Computed values

| formula | space group | system | theory | remark | result |
|---|---|---|---|---|---|
| Σ59 (7-13)[11-2] symmetric tilt grain boundary in rock-salt ZrN | - | - | LAK + Landauer transport | the same calculation in r2SCAN missed its lab check on pure metals' clean boundaries | specific resistance (resistance × area) 1.63 fΩ m²; average electron reflection coefficient 64.2 %; specific Landauer conductance (per unit area) 0.3946 ×10¹⁵ S/m² |
| bare Mo(110) | - | Cl atom (bonded to Ti, and to 3 Mo of the surface; one of 2 alike) of intact adsorbed TiCl4, coverage 0.89 per nm² | r²SCAN on r²SCAN+rVV10 geometries | partly dissociated, with a bond stretched by over 18%; at best metastable, as a reacted form is lower | initial-state Bader charge of Cl (no core hole) -0.69 e; Bader charge on Cl in the core-hole state, including the charge of the hole -0.13 e; change in adsorbate Bader electron population from the ground state to the core-hole state (overestimates electron transfer) 0.57 |
| 4H-SiC | - | iron substitutional on silicon, 4H polytype, charge -2, spin 2, on the hexagonal site of Si, about Cs symmetry, nucleus: Si with 4 C at 1.82 to 1.91 Å, 3.07 Å from the atom with the most spin, mean of 2 alike, the higher in isotropic coupling's size of 2 such | DD-PBE0 on HSE06 geometries | sensitive to the k-mesh | atomic spin population (Voronoi partitioning) 0.014 electrons |
| monoclinic HfO2 | P21/c | Sn on Hf's site next to interstitial F, charge -3, atom: Sn with 7 O at 2.23 to 2.63 Å and 1 F at 2.52 Å, part of the defect | PBEsol ΔSCF on r²SCAN geometries | such values missed their lab check, which had only other elements | Sn 3d BE shift referenced to the tin-on-hafnium defect with charge 0 -2.11 eV |
| amorphous 5:1:6 indium-gallium-zinc oxide | - | In atom (bonded to 6 O and 1 H; to 6 O without the defect; 2.23 Å from the defect) at interstitial H (charge -1; as H on metal; nearest metals Zn at 1.9 Å, In at 2.0 Å, In at 2.2 Å, Zn at 3.2 Å and Ga at 3.3 Å) | LAK on r²SCAN geometries | such values missed their lab check, which had only other elements; a learned potential made the glass; usually not the lowest form at this charge | ¹¹⁵In C_Q -301 MHz |
| reaction Si2H6* → SiH3SiH2* + H* on Si-terminated ZrSi2(021) (axes c < a < b) | - | - | harmonic transition-state theory on optB88-vdW//rev-vdW-DF2 | the same calculation in rev-vdW-DF2 missed its lab check on barriers; a pose with a barely broken bond is lower | lg(k_fwd/s⁻¹) at 200 °C 11.3; lg(k_fwd/s⁻¹) at 300 °C 11.5; lg(k_fwd/s⁻¹) at 400 °C 11.6 |
| amorphous In-Ga oxide (In:Ga = 3:1) | - | In atom (bonded to 6 O; 3.93 Å from the defect) at interstitial H (charge +1; as a hydroxyl; nearest metals In at 2.6 Å, In at 2.7 Å, In at 2.8 Å, Ga at 2.9 Å and In at 3.5 Å) | HSE06 on r²SCAN geometries | such values missed their lab check, which had only other elements; a learned potential made the glass | ¹¹⁵In C_Q -246 MHz |
| dissociative ionization of gas-phase TiOBr2 by electron impact to give TiOBr⁺ + Br + 2e⁻ | - | - | CCSD(T)//ωB97X-D3(BJ) | not checked against measurements; some of this molecule's thresholds have a large triples correction | thermodynamic threshold (T = 0 K) 11.86 eV |
| decomposition of surface-bound SiBr3N(CH3)2 to surface-bound N(CH3)2 and SiBr3 on silicon-terminated TaSi2(10-12) | - | - | rev-vdW-DF2 | - | N–Si distance in the transition state, breaking bond 2.26 angstrom; magnitude of the imaginary frequency at the transition state in the rigid-slab approximation 95 cm^-1; net adsorbate charge at the transition state from Bader analysis -0.81 e; ZPVE correction to the forward barrier height -0.05 eV |
| solution-phase reaction H2O2 + GeF(OH)2(SiH3) → H2O + GeF(OH)2(OSiH3) (solvent: water) | - | 1 mol dm⁻³ in pure water, undissociated forms, no explicit solvent | r²SCAN-D4/SMD//B3LYP-D4 | checked against only a few measurements | Gibbs free energy of reaction at 25 °C -423.6 kJ/mol |
| Si(100)-(2×1) slab fully H-capped at the dimers, one H per dimer atom | - | etch step H(g) → H (on its neighbour Si), with the surface's Si-Si parted (the first reaction of H• near the Si-Si back bond of (*Si)2(*SiH)SiH), simulation cell with a 1.18 nm² cross-section parallel to the surface | RPBE//r²SCAN+rVV10 | not checked against measurements | reaction energy from the separated reactants to the product -0.87 eV |
| Co at the Σ7 (321)[-111] symmetric tilt grain boundary in fcc Rh | - | substituting for Rh, 1.23 solute atoms per nm² | LDA + Landauer transport | the same calculation in r2SCAN missed its lab check on pure metals' clean boundaries; what a magnetic solute adds depends strongly on the functional; may not be converged | excess specific resistance relative to the clean boundary -0.002 fΩ m²; specific resistance (resistance × area) 0.503 fΩ m²; average electron reflection coefficient 53.6 %; specific Landauer conductance (per unit area) 1.066 ×10¹⁵ S/m² |
| NH2NH(ads) → NH2(ads) + NH(ads) on mixed-terminated (Hf/N) HfN(100) | - | - | rev-vdW-DF2 | the program warned about an electronic state | dTS(N–N) of the breaking bond 1.89 angstrom; magnitude of the imaginary frequency at the transition state in the rigid-slab approximation 599 cm^-1; net adsorbate charge at the transition state from Bader analysis -0.94 e; ZPVE correction to the forward barrier height -0.11 eV |
| unsupported 8-cation-layer ZrO2 (112) slab cleaved from the tetragonal P42/nmc phase | - | indexing cell 3.6 Å × 3.6 Å × 5.2 Å, HF uptake of 3 per 37 Å² per side | one-shot HSE06 on r²SCAN+rVV10 orbitals and geometries | this method missed its lab check; it may have no barrier to the lower form; sensitive to the arrangement of H; only metastable; the k-mesh can miss a band edge | ionisation energy I from bulk Ev (mean of top and bottom faces) 8.71 eV |
| amorphous 2:3:1 indium-gallium-zinc oxide | - | O atom (neighbours Ga at 1.86 Å (which has 4 O), Ga at 1.88 Å (3 O), In at 2.27 Å (6 O); 3.26 Å from the defect) at an O vacancy (charge +1; the missing O was bonded to 2 Ga and 1 Zn; nearest metals Ga at 1.8 Å, Zn at 2.1 Å, Ga at 2.2 Å, Zn at 2.8 Å and Ga at 3.2 Å) | HSE06 on r²SCAN geometries | a learned potential made the glass; it may ionize in a larger cell; this form is never the stable one in HSE06 | atomic s spin population ρs in the PAW sphere 0.008 electrons; l = 1 projected spin population in the atom's PAW augmentation sphere 0.047 electrons |
| loss of one H atom from adsorbed AlH2 to the Cu(111) surface, leaving AlH* and H* | - | - | rev-vdW-DF2 | - | Al–H distance in the transition state, breaking bond 1.93 angstrom; magnitude of the imaginary frequency at the transition state in the rigid-slab approximation 265 cm^-1; net adsorbate charge at the transition state from Bader analysis 0.63 e; ZPVE correction to the forward barrier height -0.04 eV |
| Ge | No. 227 | interstitial Li atom at a coherent twin interface on the (111) plane, +1 charge state, referenced to its preferred site in the bulk | PBEsol on rescaled r²SCAN geometries (VASP) | not checked against measurements; the reference site may not be converged | E_seg (0.0 Å from the fault midplane, coordinated by 6 Ge) -0.103 eV |
| α-cristobalite SiO2(101) with 2.4 OSiMe3 and 2.4 OH per nm² | - | band of the antisymmetric deformation of CH3 bonded to Si (24 modes per cell), 1.6 nm² cell | GGA-PBEsol | not checked against measurements; one of several forms of this termination | surface-normal component of the infrared intensity per cell 22 km/mol |
| gaseous LaH2(NH2) | - | name: amidodihydridolanthanum | ωB97M-V//ωB97X-D3(BJ) | - | H 1s component of the MO emptied upon vertical ionization 71 %; La 5d component of the MO emptied upon vertical ionization 22 %; proportion of the orbital losing an electron on vertical ionization that is not described by the free atoms' occupied shells 4 %; root-mean-square radius of the orbital emptied on vertical ionisation 2.0 angstrom |
| pristine aluminum (111) substrate | - | C atom (bonded to 3 H and Si; one of 3 alike) of intact adsorbed SiMe3(NMe2), areal coverage of 0.91 per square nanometer | PBEsol ΔSCF on r²SCAN+rVV10 geometries | its lab check passed, but had no case like this; the hole is probably overscreened in this small cell | C 1s XPS peak position on a Fermi-referenced binding-energy scale calibrated with one measured line 285.05 eV |
| gaseous RuBr(CO)2 | - | name: bromodicarbonylruthenium | binary-encounter-Bethe (BEB) theory on Hartree-Fock orbitals with an ωB97M-V threshold | not checked against measurements; Hartree-Fock's electronic state may differ from DFT's | peak value of the total electron ionisation cross-section Q_ion 13.6 Å²; position of the maximum in the electron ionisation cross-section 80 eV |
| gaseous Pt(OH)⁻ | - | anion of: hydroxoplatinum | ωB97M-V//ωB97X-D3(BJ) | - | ground-state multiplicity 1 |
| decomposition of surface-bound Co(CH2CHCH2)(CO)3 to surface-bound Co(CH2CHCH2)(CO)2 and CO on silicon-terminated CoSi2(111) | - | - | harmonic transition-state theory on r²SCAN+rVV10//rev-vdW-DF2 | the same calculation in rev-vdW-DF2 missed its lab check on barriers; an adsorbed state has a lower form, perhaps behind a barrier | lg(k_fwd/s⁻¹) at 200 °C 10.2; lg(k_fwd/s⁻¹) at 300 °C 10.4; lg(k_fwd/s⁻¹) at 400 °C 10.4 |
| clean RuAl(110) | - | Cl atom (bonded to Al and 2 Ru of the surface; one of 2 alike) of reacted Cl2 (split into 2 × Cl (on Al and Ru)), areal coverage of 1.00 per square nanometer | r²SCAN ΔSCF on r²SCAN+rVV10 geometries | not checked against measurements; other products may be lower | Cl 2p3/2 BE shift vs. Cl bound to Cl in Cl2(g), with the adsorbate-free surface's work function added -4.24 eV; initial-state term of ΔEB(Cl 2p3/2) relative to Cl bonded to Cl in gaseous Cl2 (adsorbate-free work function φ added to the surface EB) -0.53 eV; screening contribution to the Cl 2p3/2 binding energy shift vs. Cl bonded to Cl in gaseous Cl2 (adsorbate-free surface work function added) -3.71 eV |